Simulation summary

Formula, Space group, System, Functional, DOS near EF (about ±0.4 eV) [states/eV per atom]
La8Ge3Se5, "R-3m, rhombohedral", "Va_{Se}⁰ (site 2 of 3), 32 atoms per supercell", r2SCAN, 0.367